Calculated properties

Compound	Functional	Remark	Thermochemical onset at 0 K [eV]
gas-phase dissociative electron attachment e⁻ + GePhCl3 → GeCl3⁻ + Ph	PBE0-D3(BJ)//ωB97X-D3(BJ)	not checked against measurements	-0.13
electron-induced cleavage of a free SbO(OH) molecule into neutral SbO, the OH⁺ fragment ion and 2 outgoing electrons	PBE0-D3(BJ)//ωB97X-D3(BJ)	not checked against measurements	16.54
appearance of Br⁺ from gaseous WCl$_4$Br under electron impact (co-products: WCl$_4$ + 2 e⁻)	r²SCAN-D4//ωB97X-D3(BJ)	not checked against measurements	14.13
the gas-phase dissociative ionization e⁻ + Mo(CO)5(PMe3) → Mo(CO)4(PMe3)⁺ + CO + 2 e⁻	ωB97M-V//ωB97X-D3(BJ)	not checked against measurements; far from the other functionals	8.59
the gas-phase dissociative ionization e⁻ + Te(vinyl) → Te⁺ + C2H3 + 2 e⁻	CCSD(T)//ωB97X-D3(BJ)	not checked against measurements	11.45
gas-phase electron-impact dissociative ionization Zr(SiH$_3$)$_4$ + e⁻ → Zr(SiH$_3$)$_3$⁺ (rearranged) + SiH$_3$ + 2e⁻	ωB97M-V//ωB97X-D3(BJ)	not checked against measurements	7.95
Cr–Cl bond cleavage on electron attachment to gas-phase CrCl giving Cl⁻ and neutral Cr	PBE0-D3(BJ)//ωB97X-D3(BJ)	not checked against measurements	0.24
gas-phase RuH⁺ production via e⁻ + RuH(CO) → RuH⁺ + CO + 2e⁻	PBE0-D3(BJ)//ωB97X-D3(BJ)	not checked against measurements; a ground state's spin is unsure	10.53
IrBr(g) + e⁻ → Ir⁻(g) + Br(g)	r²SCAN-D4//ωB97X-D3(BJ)	not checked against measurements	1.65
the gas-phase dissociative electron attachment e⁻ + TaH2F3 → TaH2F2 + F⁻	ωB97M-V//ωB97X-D3(BJ)	not checked against measurements	2.38
gas-phase dissociative ionization e⁻ + BH(OtBu) → BH⁺ + OtBu + 2 e⁻	B2GP-PLYP-D3(BJ)//ωB97X-D3(BJ)	not checked against measurements	14.81
the gas-phase dissociative ionization e⁻ + [AlF3]2 → AlF3⁺ + AlF3 + 2 e⁻	CCSD(T)//ωB97X-D3(BJ)	not checked against measurements	16.71
the gas-phase dissociative ionization e⁻ + CrO2F → CrOF⁺ + O + 2 e⁻	r²SCAN-D4//ωB97X-D3(BJ)	not checked against measurements	14.51
gas-phase dissociative ionization e⁻ + PCl2(OiPr) → PCl2⁺ + OiPr + 2 e⁻	ωB97M-V//ωB97X-D3(BJ)	not checked against measurements	12.36
gas-phase electron-impact dissociative ionization e + GeHFCl → GeHF⁺ + Cl + 2e	PBE0-D3(BJ)//ωB97X-D3(BJ)	not checked against measurements	12.34
gas-phase ion-pair formation e⁻ + AlBr3(OMe2) → AlBr3⁻ + Me2O⁺ + e⁻	CCSD(T)//ωB97X-D3(BJ)	not checked against measurements	9.78
appearance of O⁺ from gaseous FNO under electron impact (co-products: NF + 2 e⁻)	ωB97M-V//ωB97X-D3(BJ)	not checked against measurements	19.57
gas-phase dissociative electron attachment e⁻ + Si(CH2SiMe3)(OMe)3 → Si(OMe)3⁻ + CH2SiMe3	r²SCAN-D4//ωB97X-D3(BJ)	not checked against measurements	2.64
the gas-phase dissociative ionization e⁻ + TaO2(OH) → TaO(OH)⁺ + O + 2 e⁻	B2GP-PLYP-D3(BJ)//ωB97X-D3(BJ)	not checked against measurements	14.24
electron-induced cleavage of a free TiF(OH)$_2$ molecule into neutral TiF(OH), the OH⁺ fragment ion and 2 outgoing electrons	r²SCAN-D4//ωB97X-D3(BJ)	not checked against measurements	18.15
the gas-phase dissociative electron attachment e⁻ + SiF3(OiPr) → SiF2(OiPr)⁻ + F	r²SCAN-D4//ωB97X-D3(BJ)	not checked against measurements	5.05
reaction RhCl$_2$(g) + e⁻ → RhCl⁻(g) + Cl(g)	PBE0-D3(BJ)//ωB97X-D3(BJ)	not checked against measurements	1.73
gas-phase ion-pair formation e⁻ + SnMe(OH) → SnMe⁺ + OH⁻ + e⁻	B2GP-PLYP-D3(BJ)//ωB97X-D3(BJ)	not checked against measurements	8.92
gas-phase dissociative ionization e⁻ + GaH2(NEtMe) → GaH(NEtMe)⁺ + H + 2 e⁻	ωB97M-V//ωB97X-D3(BJ)	not checked against measurements	9.73